{"compound": "Ni2AlP", "space_group": "P21/c", "method": "PBEsol", "θD from the mean sound velocity [K]": 509.1}
{"compound": "δ-Ni2Al3", "space_group": "P-3m1", "method": "rev-vdW-DF2", "DOS near EF (about ±0.4 eV) [states/eV per atom]": 0.285}
{"compound": "SnMg4Sr2Ge3", "space_group": "P-4m2", "system": "neutral Ge vacancy (5-fold site), simulation box of 30 atoms", "method": "optB86b-vdW", "DOS near EF (about ±0.4 eV) [states/eV per atom]": 0.246}
{"compound": "PtCs3O4(1 0 0)", "space_group": "I4/mmm", "system": "film thickness 16.8 Å", "method": "PBEsol", "surface energy per unit area [J/m^2]": 0.4}
{"compound": "Al2Ta3C(0 0 1)", "space_group": "P4_132", "system": "film thickness 3.5 Å", "method": "r2SCAN+SOC", "work function φ [eV]": 4.0}
{"compound": "Ni3RhSr2Sb4", "space_group": "C222", "system": "Pd atom occupying a Ni lattice site (4-fold site), 1 in every 9 substituted", "method": "r2SCAN", "c lattice constant [angstrom]": 10.21, "doped-site bond distance d_avg, averaged over the 4 nearest neighbours [angstrom]": 2.743, "per-atom volume change ΔV/V0 [%]": 0.706}
{"compound": "In3Ga4P6As", "space_group": "Imm2", "system": "S substituting for P (site 3 of 6), 1 in 12", "method": "TM", "remark": "doubtful: it includes the strain energy of another functional's geometry", "ΔE_sub [eV]": 0.4}
{"compound": "Ti3Nb2Hf2C7", "space_group": "R-3m", "system": "B atom occupying a C lattice site (next to 3 Hf and 3 Nb), 14.3% B-doped", "method": "WC", "DOS near EF (about ±0.4 eV) [states/eV per atom]": 0.236}
{"compound": "Mo3VS3Te5", "space_group": "P1", "method": "PBEsol+DMFT", "largest paramagnetic-state d-shell local moment at long times [μ_B]": 0.386, "maximum short-time (τ = 0) d-shell moment [μ_B]": 1.885}
{"compound": "Na2CaZn2O4", "space_group": "C2/m", "system": "neutral Zn interstitial, 27-atom cell, from the pure elements", "method": "r2SCAN", "energy of formation [eV]": 1.9}
{"compound": "D0c AlPt3", "expt.": "AlPt3 (phase not stated): density = 17.453 g/cm³ (X-ray)", "method": "r2SCAN", "lattice parameter a [angstrom]": 5.479, "c lattice constant [angstrom]": 7.874, "crystal density [g cm⁻³]": 17.21, "mean distance to the closest neighbouring atom [angstrom]": 2.601, "average distance between Al and its 12 nearest neighbours [angstrom]": 2.760}
{"compound": "CrAsTe", "space_group": "P2_13", "method": "PBEsol", "compression modulus [GPa]": 88}
{"compound": "Y6As2Sb3Bi", "space_group": "P-1", "system": "neutral Y vacancy (next to 2 As, 1 Bi and 3 Sb), simulation box of 36 atoms", "method": "r2SCAN+D3(BJ)+SOC", "DOS near EF (about ±0.4 eV) [states/eV per atom]": 0.261}
{"compound": "Zn4AuPd3Sr4", "space_group": "Pm", "method": "r2SCAN+D3(BJ)", "DOS near EF (about ±0.4 eV) [states/eV per atom]": 0.438, "energy relative to the composition-weighted average of SrPdZn and SrAuZn in their Pnma forms [meV atom⁻¹]": 3.007}
{"compound": "Cs3H2F", "space_group": "Immm", "method": "BLYP", "calculated E_gap [eV]": 2.9}
{"compound": "AuLaAs", "space_group": "P6_3/mmc", "method": "PBEsol", "lattice parameter a [angstrom]": 4.377, "c lattice constant [angstrom]": 8.349, "crystal density [g cm⁻³]": 9.850, "mean distance to the closest neighbouring atom [angstrom]": 2.777, "smallest interatomic separation [angstrom]": 2.527}
{"compound": "Cu3Au-type SnNi3", "method": "MGGAC", "DOS near EF (about ±0.4 eV) [states/eV per atom]": 0.754}
{"compound": "Zr4YN4(0 0 1)", "space_group": "I4/m", "system": "film thickness 9.1 Å", "method": "HISS", "work function φ [eV]": 2.2}
{"compound": "IrSc3O7", "space_group": "C222_1", "method": "HSE12s", "remark": "not the ground state", "largest local spin magnetic moment μ_spin [μ_B]": 1.118}
{"compound": "Pb8S4TeSe3", "system": "2D sheet", "method": "SevenNet-l3i5 (machine-learned potential)", "ΔEf [eV per atom]": -0.5}
{"compound": "In2MnTi6", "space_group": "P-62m", "system": "Hg atom occupying an In lattice site, 1 in every 6 substituted", "method": "r2SCAN", "DOS near EF (about ±0.4 eV) [states/eV per atom]": 1.066}
{"compound": "PbSe2", "space_group": "I4/mcm", "system": "Sb atom occupying a Pb lattice site, 1 in every 8 substituted", "method": "PBEsol", "calculated HOMO-LUMO gap [eV]": 0.000}
{"compound": "Ag8Au", "system": "thin (110)-oriented layer, approx. thickness: 12 Å, orientation: {100} (parent cubic basis), substitution: Cu for outermost Ag", "method": "PBEsol", "mean distance to the closest neighbouring atom [angstrom]": 2.687, "vertical height h between the lowest and highest atoms [angstrom]": 9.410, "distance from a substituted site to the nearest host atom in the film [angstrom]": 2.589}
{"compound": "Ag8Sb", "space_group": "I4/mmm", "system": "(100) surface, 4.3 Å film", "method": "LDA", "work function φ [eV]": 4.3}
{"compound": "Cd2Hg2SSe3", "space_group": "P3m1", "system": "(11-20) surface, 8.6 Å film", "method": "r2SCAN", "calculated E_gap [eV]": 1.5}
{"compound": "AlGaTiO5", "space_group": "Cmc21", "method": "PBEsol", "harmonic mean of the directional hole effective masses [m0]": 1.151, "energy relative to the composition-weighted average of Al2TiO5 and Ga2TiO5 in their Cmcm forms [meV atom⁻¹]": 3.733}
{"compound": "alpha-Co2Si", "system": "Mn atom occupying a Co lattice site (site 1 of 2), 1 in every 16 substituted", "method": "r2SCAN", "ΔE_sub [eV]": -0.4}
{"compound": "Heusler Co2MnGe", "system": "Fe atom occupying a Ge lattice site, 1 in every 8 substituted", "method": "PBEsol", "ΔE_sub [eV]": 1.1}
{"compound": "Al5Cu2Ag", "space_group": "Cm", "system": "Ga atom occupying an Al lattice site (next to 3 Ag, 5 Al and 5 Cu), 1 in every 15 substituted", "method": "rVV10", "DOS near EF (about ±0.4 eV) [states/eV per atom]": 0.290}
{"compound": "Mn2CuS4", "space_group": "I4_1/amd", "system": "Zn atom occupying a Mn lattice site, 1 in every 8 substituted", "method": "r2SCAN", "lattice parameter a [angstrom]": 6.998, "c lattice constant [angstrom]": 9.834, "doped-site bond distance d_avg, averaged over the 6 nearest neighbours [angstrom]": 2.468, "per-atom volume change ΔV/V0 [%]": -0.582}
{"compound": "Ga2In2Ba(1 0 0)", "space_group": "I4/mmm", "system": "film thickness 9.5 Å", "method": "r2SCAN+D3(BJ)", "work function φ [eV]": 3.7}
{"compound": "MgPdF4", "system": "(010) film, about 13 Å thick ({110} on the underlying tetragonal axes), with H for the outermost F", "method": "r2SCAN", "DOS near EF (about ±0.2 eV) [states/eV per atom]": 0.448}